Calculated properties

r2SCAN meta-GGA run on hexagonal Ti3Fe3Si2B [P-62m, No. 189] finished: bulk modulus = 167 GPa
r2SCAN meta-GGA run on monoclinic AcNpO4 [P21/c, No. 14] finished: bulk modulus = 119 GPa